{"compound": "PtV₂Se₆", "space_group": "C2/m, No. 12", "system": "2D sheet, 2 layers thick", "method": "PBEsol+DMFT", "largest lasting magnetic moment of any d shell in the paramagnetic regime [Bohr magnetons]": 0.852, "largest instantaneous d-electron local moment [Bohr magnetons]": 1.988, "quasiparticle mass renormalisation": 1.858}
{"compound": "FeAl (iron monoaluminide)", "space_group": "Imma, No. 74", "system": "(001)-oriented surface, slab thickness = 4.1 Å", "method": "PBEsol+DMFT", "largest lasting magnetic moment of any d shell in the paramagnetic regime [Bohr magnetons]": 1.909, "largest instantaneous d-electron local moment [Bohr magnetons]": 2.355}
{"compound": "SrCaCu4O6", "space_group": "Pmm2", "method": "PBEsol+DMFT", "largest lasting magnetic moment of any d shell in the paramagnetic regime [Bohr magnetons]": 0.810, "largest instantaneous d-electron local moment [Bohr magnetons]": 0.928}
{"compound": "Co₂PtCu₂(110) surface", "space_group": "Immm, No. 71", "system": "slab thickness = 6.3 Å", "method": "PBEsol+DMFT", "largest lasting magnetic moment of any d shell in the paramagnetic regime [Bohr magnetons]": 1.453, "largest instantaneous d-electron local moment [Bohr magnetons]": 1.812, "quasiparticle mass renormalisation": 3.642}